Computed values

r2SCAN run on zircon-type YAsO4, temperature: 300 finished: κL,c(300 K) from DFT (r2SCAN) + phonon BTE = 17.99 W/m-K
r2SCAN+rVV10 run on Zn3GaSbTe3 (Pmm2), temperature: 300, grain: 50 finished: κL,c(300 K) from DFT (r2SCAN) + phonon BTE = 12.13 W/m-K, κL/κL,bulk for 50 nm grains at room temperature (r2SCAN+vdW) = 31 %
r2SCAN run on Ba4Pb2Mg11F34 (P-1), temperature: 300 finished: κL,c(300 K) from DFT (r2SCAN) + phonon BTE = 1.60 W/m-K
r2SCAN run on Na3TaNb2O6 (P-6m2), temperature: 300 finished: κL,c(300 K) from DFT (r2SCAN) + phonon BTE = 4.40 W/m-K
r2SCAN+rVV10 run on AlSb (F-43m), temperature: 300 finished: κL,c(300 K) from DFT (r2SCAN) + phonon BTE = 56.14 W/m-K; vs experiment: thermal conductivity = 60 W/(m K) (298 K, undoped)
r2SCAN run on Sr2CeHfO6 (P2_1/c), temperature: 300 finished: κL,c(300 K) from DFT (r2SCAN) + phonon BTE = 3.38 W/m-K
r2SCAN+rVV10 run on ZnSb2 (P21/c), temperature: 300 finished: κL,c(300 K) from DFT (r2SCAN) + phonon BTE = 8.72 W/m-K
r2SCAN run on CuB4As3S2 (I-4m2), temperature: 300 finished: κL,c(300 K) from DFT (r2SCAN) + phonon BTE = 10.77 W/m-K